DFT results

## Sn2PtOsTa2 (P-4m2, No. 115), treated as non-magnetic
r2SCAN meta-GGA results
mean atomic volume: 20.1 Å^3/atom

## SrNaSb (P-62m, No. 189)
BEEF-vdW results
formation enthalpy: -0.85 eV atom⁻¹

## CdBaCl4 (I41/a, No. 88)
r2SCAN+rVV10 results
mean atomic volume: 29.2 Å^3/atom

## HfH3(BH4) (Pccm)
GGA-PBE results
theoretical energy gap: 0.10 eV

## Fe2MnF9 (P4/mmm, No. 123)
GGA-PBE results
maximum on-site magnetic moment: 3.81 Bohr magnetons
saturation magnetisation μ_0M_s: 0.01 T
abs((N_↑ − N_↓)/(N_↑ + N_↓)) at EF: 25 %
ferromagnetic stabilization energy relative to the lowest competing magnetic order: -81.9 meV per magnetic atom

## m-lithium zirconate
r2SCAN meta-GGA results
density: 4.19 g/cm3
ΔE vs. competing phases: -18 meV atom⁻¹
atomisation energy per atom: 5.85 eV atom⁻¹
observed: density 4150 kg/m³ (298 K, theoretical density)

## Mo2NiO7 (C2/c, No. 15)
r2SCAN meta-GGA results
remark: the magnetic order is undecided
net magnetization: 0.20 μ_B/atom

## SnAuLa (P63mc, No. 186)
r2SCAN meta-GGA results
ΔE vs. competing phases: 15 meV atom⁻¹
electronic density of states at the Fermi level N(EF): 0.07 per eV per atom

## SrNaAs (P-62m, No. 189)
r2SCAN+rVV10 results
density: 3.85 g/cm3
ΔE vs. competing phases: -86 meV atom⁻¹
atomisation energy per atom: 3.12 eV atom⁻¹

## CrH3 (R-3c)
r2SCAN meta-GGA results
formation enthalpy: 0.09 eV atom⁻¹

## KF (potassium fluoride) (F-43m, No. 216)
r2SCAN meta-GGA results
net magnetization: 0.00 μ_B/atom

## VO (vanadium monoxide) (P63/mmc, No. 194)
r2SCAN+U results
theoretical energy gap: 2.12 eV

## CdPt4La (F-43m, No. 216), compare: mixture
RPBE against the same mixture results
RPBE energy relative to the mixture of competing phases: -76 meV atom⁻¹

## MoWCaO7 (P1, No. 1)
r2SCAN meta-GGA results
formation enthalpy: -2.49 eV atom⁻¹

## PdPuAs (P63/mmc, No. 194)
r2SCAN meta-GGA results
maximum on-site magnetic moment: 4.99 Bohr magnetons
saturation magnetisation μ_0M_s: 0.00 T
abs((N_↑ − N_↓)/(N_↑ + N_↓)) at EF: 0.0 %
ferromagnetic stabilization energy relative to the lowest competing magnetic order: -14 meV per magnetic atom

## CsLiCd3O4 (P21/m)
r2SCAN meta-GGA results
formation enthalpy: -1.32 eV atom⁻¹

## In2GaAlO6 (P-6m2)
r2SCAN meta-GGA results
formation enthalpy: -2.26 eV atom⁻¹

## NH4Br (P4/nmm)
GGA-PBE results
formation enthalpy: -0.54 eV atom⁻¹
observed: NH4Br (solid, Pm-3m): formation enthalpy -270.8 kJ/mol, or -0.4678 eV/atom (298 K)

## TbAgZn (Pnma)
GGA-PBE results
density: 8.67 g/cm3
ΔE vs. competing phases: 14 meV atom⁻¹
electronic density of states at the Fermi level N(EF): 0.62 per eV per atom

## Mn2FeCl6 (P21212)
r2SCAN+U+rVV10 results
maximum on-site magnetic moment: 4.47 Bohr magnetons
saturation magnetisation μ_0M_s: 0.00 T
ferromagnetic stabilization energy relative to the lowest competing magnetic order: -33 meV per magnetic atom

## NdTaO4 (Cmcm)
GGA-PBE results
bulk modulus K: 142 GPa

## CuC4N3 (R-3c, No. 167)
r2SCAN meta-GGA results
density: 2.82 g/cm3
ΔE vs. competing phases: 576 meV atom⁻¹
atomisation energy per atom: 5.52 eV atom⁻¹

## KNa2AuO2 (Ibam)
r2SCAN meta-GGA results
formation enthalpy: -1.16 eV atom⁻¹

## K4P2O7 (potassium pyrophosphate) (Amm2, No. 38)
r2SCAN meta-GGA results
formation enthalpy: -2.39 eV atom⁻¹
observed: K4P2O7 (phase not stated): formation enthalpy -3202 kJ/mol